First-principles data

## orthorhombic ordered Mg0.5Zn0.5O (Pmc21), Al_Zn, an ordered alloy
DFT (r2SCAN) results
Al–O nearest-neighbour bond length for charge +1: 1.79 Å
displacement of Al from the lattice site in charge state +1: 0.01 Å